Computed values

compound; space group; system; theory; remark; result
monoclinic hafnia; -; nearest-neighbor Al_Hf–N_O pair, charge +3, at a 3-fold site of O, C1 symmetry, local vibrational mode: the 2nd highest of 2, an asymmetric O-N-O stretch; r2SCAN; -; "share of the mode's kinetic energy (on the defect's N) 0.62; share of the mode's kinetic energy (on an O 1.37 Å from the defect's N) 0.26; share of the mode's kinetic energy (on an O 1.30 Å from the defect's N) 0.08"
zinc blende Si0.5Ge0.5; -; nearest-neighbor v_Si–H_i pair, an ordered alloy, charge 0, Cs symmetry, local vibrational mode: the 2nd highest of 3, a bend or wag of H across its bond to Ge; r2SCAN; -; "share of the mode's kinetic energy (on the defect's H) 0.92; angle of the motion from a ⟨110⟩ direction (for the defect's H) 14 degrees"
4H-silicon carbide; P6_3mc, no. 186; nearest-neighbor Be_Si–O_i pair, 4H polytype, charge -2, Cs symmetry, local vibrational mode: the 5th highest of 5, in a phonon gap; r2SCAN; -; "share of the mode's kinetic energy (on a C 1.87 Å from the defect's Be, the higher in share of 2 such) 0.34; share of the mode's kinetic energy (on a C 1.87 Å from the defect's Be, the lower in share of 2 such) 0.28; share of the mode's kinetic energy (on the defect's Be) 0.10"
diamond cubic silicon; Fd-3m, no. 227; nearest-neighbor Pd_Si–H_i pair, charge +1, Cs symmetry, local vibrational mode: the highest of 2, mainly a stretch of Pd-H; r2SCAN; -; "share of the mode's kinetic energy (on the defect's H) 0.99; angle of the motion from a ⟨111⟩ direction (for the defect's H) 9 degrees"
periclase (magnesium oxide); -; nearest-neighbor B_Mg–H_i pair, charge 0, C3v symmetry, local vibrational mode: the 2nd highest of 4, a bend or wag of H across its bond to B, 2-fold degenerate; r2SCAN; -; share of the mode's kinetic energy (on the defect's H) 0.93
zinc-blende CdTe; F-43m; interstitial H, charge +1, C3v symmetry, local vibrational mode: the highest of 2, mainly a stretch of Te-H; r2SCAN; -; "share of the mode's kinetic energy (on the defect's H) 0.99; angle of the motion from a ⟨111⟩ direction (for the defect's H) 0 degrees"
zircon-type hafnium silicate; -; nearest-neighbor H_i–H_i pair, charge -2, C2 symmetry, local vibrational mode: the highest of 4, shared by the defect's H and H; r2SCAN; -; "share of the mode's kinetic energy (on one of the defect's two H) 0.49; share of the mode's kinetic energy (on the other of the defect's two H) 0.48; angle of the motion from the c axis (for one of the defect's two H) 64 degrees"
wurtzite AlN; P63mc; interstitial H next to interstitial N, charge -2, Cs symmetry, local vibrational mode: the 4th highest of 4; r2SCAN; -; "share of the mode's kinetic energy (on the defect's N) 0.41; share of the mode's kinetic energy (on an N 1.55 Å from the defect's N) 0.40; share of the mode's kinetic energy (on an Al 1.75 Å from the defect's H, the higher in share of 2 such) 0.05; share of the mode's kinetic energy (on an Al 1.75 Å from the defect's H, the lower in share of 2 such) 0.05; angle of the motion from the c axis (for the defect's N) 74 degrees"
cubic yttria; Ia-3, no. 206; nearest-neighbor Al_Y–H_i pair, charge +1, C1 symmetry, local vibrational mode: the highest of 6, mainly a stretch of O-H; r2SCAN; the structure may be metastable in r2SCAN; "share of the mode's kinetic energy (on the defect's H) 0.94; share of the mode's kinetic energy (on an O 0.98 Å from the defect's H) 0.06; angle of the motion from a ⟨110⟩ direction (for the defect's H) 5 degrees"
zincite (zinc oxide); -; nearest-neighbor v_Zn–H_i pair, charge -1, Cs symmetry, local vibrational mode: the highest of 5 found about its light atoms, mainly a stretch of O-H; r2SCAN; further local modes may be missing; "share of the mode's kinetic energy (on the defect's H) 0.94; share of the mode's kinetic energy (on an O 0.98 Å from the defect's H) 0.06; angle of the motion from the c axis (for the defect's H) 71 degrees"
α-quartz SiO2; P3221; B on Si's site next to interstitial F, charge -1, C1 symmetry, local vibrational mode: the 2nd highest of 4; r2SCAN; -; "share of the mode's kinetic energy (on the defect's B) 0.55; share of the mode's kinetic energy (on an O 1.37 Å from the defect's B, the higher in share of 2 such) 0.20; share of the mode's kinetic energy (on an O 1.37 Å from the defect's B, the lower in share of 2 such) 0.12; angle of the motion from the c axis (for the defect's B) 86 degrees"
β-silicon nitride; P6_3/m, no. 176; nearest-neighbor P_Si–H_i pair, charge 0, Cs symmetry, local vibrational mode: the 2nd highest of 3; r2SCAN; may lie within the host's longitudinal optical band; "share of the mode's kinetic energy (on an N 1.00 Å from the defect's H) 0.45; share of the mode's kinetic energy (on the defect's H) 0.39; share of the mode's kinetic energy (on a nearby Si, the higher in share of 2 such) 0.03; share of the mode's kinetic energy (on a nearby Si, the lower in share of 2 such) 0.03; angle of the motion from the c axis (for the defect's H) 90 degrees"
beta-gallium(III) oxide; -; nearest-neighbor Sn_Ga–H_i pair, charge 0, at a 6-fold site of Ga, Cs symmetry, local vibrational mode: the highest of 3, an asymmetric Ga-H-Ga stretch; r2SCAN; -; share of the mode's kinetic energy (on the defect's H) 0.97
alpha-aluminum oxide; R-3c, no. 167; nearest-neighbor H_i–H_i pair, charge +2, C1 symmetry, local vibrational mode: the 5th highest of 6, shared by the defect's H and H; r2SCAN; -; "share of the mode's kinetic energy (on the other of the defect's two H) 0.45; share of the mode's kinetic energy (on one of the defect's two H) 0.44; share of the mode's kinetic energy (on an O 0.99 Å from the defect's H, the higher in share of 2 such) 0.03; share of the mode's kinetic energy (on an O 0.99 Å from the defect's H, the lower in share of 2 such) 0.03; angle of the motion from the c axis (for the other of the defect's two H) 82 degrees"
ordered Hf0.5Zr0.5O2; Pc, no. 7; nearest-neighbor Si_Hf–v_Zr pair, polar orthorhombic phase, Hf and Zr in alternate (001) planes, charge -4, C1 symmetry, local vibrational mode: the 4th highest of 4, mostly of atoms other than the defect's Si; r2SCAN; may lie within the host's longitudinal optical band; "share of the mode's kinetic energy (on a nearby O) 0.30; share of the mode's kinetic energy (on an O 1.67 Å from the defect's Si) 0.21; share of the mode's kinetic energy (on an O 1.68 Å from the defect's Si) 0.14; share of the mode's kinetic energy (on the defect's Si) 0.09; share of the mode's kinetic energy (on an O 1.63 Å from the defect's Si) 0.02"
zinc-blende GaAs; F-43m; As on Ga's site next to O on As's site, charge -1, Cs symmetry, local vibrational mode: the highest of 2, an asymmetric Ga-O-Ga stretch; r2SCAN; may depend on the cell's size and k-points; "share of the mode's kinetic energy (on the defect's O) 0.90; share of the mode's kinetic energy (on a Ga 1.87 Å from the defect's O, the higher in share of 2 such) 0.05; share of the mode's kinetic energy (on a Ga 1.87 Å from the defect's O, the lower in share of 2 such) 0.05; angle of the motion from a ⟨110⟩ direction (for the defect's O) 0 degrees"
wurtzite gallium nitride; P6_3mc, no. 186; nearest-neighbor Fe_Ga–H_i pair, charge 0, Cs symmetry, local vibrational mode: the highest of 4, mainly a stretch of N-H; r2SCAN; -; "share of the mode's kinetic energy (on the defect's H) 0.94; share of the mode's kinetic energy (on an N 1.03 Å from the defect's H) 0.06; angle of the motion from the c axis (for the defect's H) 71 degrees"
BN; F-43m; interstitial H, charge -1, C3v symmetry, local vibrational mode: the 2nd highest of 2, a bend or wag of H across its bond to B, 2-fold degenerate; r2SCAN; -; share of the mode's kinetic energy (on the defect's H) 0.94
germanium-I; -; C_i, at the measured lattice, charge 0, Cs symmetry, local vibrational mode: the 3rd highest of 3; r2SCAN; the ground state's spin is unsure; "share of the mode's kinetic energy (on the defect's C) 0.29; share of the mode's kinetic energy (on a Ge 1.93 Å from the defect's C, the higher in share of 2 such) 0.21; share of the mode's kinetic energy (on a Ge 1.93 Å from the defect's C, the lower in share of 2 such) 0.21; share of the mode's kinetic energy (on a Ge 1.84 Å from the defect's C) 0.13; angle of the motion from a ⟨110⟩ direction (for the defect's C) 12 degrees"
InGaZnO4; P2/m; Sn on Ga's site next to interstitial O, Ga and Zn ordered in rows, charge -1, Cs symmetry, local vibrational mode: the 2nd highest of 2 found about its light atoms, mainly a stretch of Sn-O; r2SCAN; further local modes may be missing; "share of the mode's kinetic energy (on the defect's O) 0.34; share of the mode's kinetic energy (on a nearby O, the highest in share of 3 such) 0.19; share of the mode's kinetic energy (on a nearby O, the 2nd highest in share of 3 such) 0.14; share of the mode's kinetic energy (on a nearby O, the 3rd highest in share of 3 such) 0.09; share of the mode's kinetic energy (on a Sn 1.93 Å from the defect's O) 0.02"
monoclinic ZrO2; P21/c; Hf on Zr's site next to interstitial O, charge +2, C1 symmetry, local vibrational mode: the only one; r2SCAN; may lie within the host's longitudinal optical band; "share of the mode's kinetic energy (on the defect's O) 0.50; share of the mode's kinetic energy (on an O 1.46 Å from the defect's O) 0.30; share of the mode's kinetic energy (on an O 1.50 Å from the defect's O) 0.16"
hexagonal lanthana; P-3m1, no. 164; nearest-neighbor Zr_La–O_i pair, charge -1, C3 but nearly C3v symmetry, local vibrational mode: the 2nd highest of 2, mostly of atoms other than the defect's O; r2SCAN; -; "share of the mode's kinetic energy (on an O 2.43 Å from the defect's O) 0.31; share of the mode's kinetic energy (on an O 3.01 Å from the defect's O) 0.17; share of the mode's kinetic energy (on an O 3.00 Å from the defect's O) 0.17; share of the mode's kinetic energy (on a nearby O) 0.16"
disilicon dinitride oxide; Cmc2_1, no. 36; N_O, charge -1, Cs symmetry, local vibrational mode: the highest of 2, an asymmetric Si-N-Si stretch; r2SCAN; -; "share of the mode's kinetic energy (on the defect's N) 0.75; share of the mode's kinetic energy (on a Si 1.62 Å from the defect's N, the higher in share of 2 such) 0.09; share of the mode's kinetic energy (on a Si 1.62 Å from the defect's N, the lower in share of 2 such) 0.09"
2H-tungsten diselenide; -; nearest-neighbor P_Se–H_i pair, 2H polytype, at the measured lattice, charge 0, C3v symmetry, local vibrational mode: the 3rd highest of 4; r2SCAN; -; "share of the mode's kinetic energy (on the defect's P) 0.84; share of the mode's kinetic energy (on a W 2.38 Å from the defect's P, the highest in share of 3 such) 0.04; share of the mode's kinetic energy (on a W 2.38 Å from the defect's P, the 2nd highest in share of 3 such) 0.04; share of the mode's kinetic energy (on a W 2.38 Å from the defect's P, the 3rd highest in share of 3 such) 0.04; share of the mode's kinetic energy (on the defect's H) 0.03; angle of the motion from the c axis (for the defect's P) 0 degrees"
fluorite calcium fluoride; -; nearest-neighbor O_F–v_F pair, charge 0, C2v symmetry, local vibrational mode: the 2nd highest of 3; r2SCAN; may lie within the host's longitudinal optical band; "share of the mode's kinetic energy (on the defect's O) 0.44; share of the mode's kinetic energy (on a Ca 2.27 Å from the defect's O) 0.03; share of the mode's kinetic energy (on a Ca 2.21 Å from the defect's O, the higher in share of 2 such) 0.02; share of the mode's kinetic energy (on a Ca 2.21 Å from the defect's O, the lower in share of 2 such) 0.02; share of the mode's kinetic energy (on a Ca 2.28 Å from the defect's O) 0.02; angle of the motion from a ⟨110⟩ direction (for the defect's O) 15 degrees"
bixbyite indium(III) oxide; Ia-3, no. 206; nearest-neighbor Al_In–C_O pair, charge +4, C1 symmetry, local vibrational mode: the highest of 7 found about its light atoms, mainly a stretch of O-C; r2SCAN; further local modes may be missing; "share of the mode's kinetic energy (on the defect's C) 0.62; share of the mode's kinetic energy (on an O 1.28 Å from the defect's C, the higher in share of 2 such) 0.34; share of the mode's kinetic energy (on an O 1.28 Å from the defect's C, the lower in share of 2 such) 0.03; angle of the motion from a ⟨111⟩ direction (for the defect's C) 23 degrees"
cubic diamond (carbon); -; nearest-neighbor B_C–H_i pair, charge 0, C1 but nearly Cs symmetry, local vibrational mode: the 3rd highest of 3; r2SCAN; -; "share of the mode's kinetic energy (on the defect's B) 0.36; share of the mode's kinetic energy (on a C 1.53 Å from the defect's B, the higher in share of 2 such) 0.22; share of the mode's kinetic energy (on a C 1.53 Å from the defect's B, the lower in share of 2 such) 0.22; angle of the motion from a ⟨110⟩ direction (for the defect's B) 0 degrees"
2H-molybdenum disulphide; P6_3/mmc, no. 194; nearest-neighbor N_S–v_S pair, 2H polytype, at the measured lattice, charge +1, C3v symmetry, local vibrational mode: the 2nd highest of 2; r2SCAN; "the structure may be metastable in r2SCAN; may lie within the host's longitudinal optical band"; "share of the mode's kinetic energy (on the defect's N) 0.44; share of the mode's kinetic energy (on a Mo 1.93 Å from the defect's N, the highest in share of 3 such) 0.09; share of the mode's kinetic energy (on a Mo 1.93 Å from the defect's N, the 2nd highest in share of 3 such) 0.09; share of the mode's kinetic energy (on a Mo 1.93 Å from the defect's N, the 3rd highest in share of 3 such) 0.09; angle of the motion from the c axis (for the defect's N) 0 degrees"
zinc-blende InP; F-43m; P on In's site next to Si on In's site, charge +1, Cs symmetry, local vibrational mode: the 2nd highest of 10 found about its light atoms; r2SCAN; "the defect has a further local mode, which wasn't calculated; further local modes may be missing"; "share of the mode's kinetic energy (on the defect's Si) 0.55; share of the mode's kinetic energy (on a P 2.29 Å from the defect's Si) 0.28; share of the mode's kinetic energy (on a P 2.34 Å from the defect's Si) 0.06; share of the mode's kinetic energy (on a P 2.33 Å from the defect's Si) 0.06; share of the mode's kinetic energy (on a P 2.21 Å from the defect's Si) 0.03; angle of the motion from a ⟨100⟩ direction (for the defect's Si) 26 degrees"
zirconium silicate; I4_1/amd, no. 141; nearest-neighbor v_O–H_i pair, charge -1, C1 symmetry, local vibrational mode: the highest of 2; r2SCAN; -; "share of the mode's kinetic energy (on the defect's H) 0.97; angle of the motion from the c axis (for the defect's H) 77 degrees"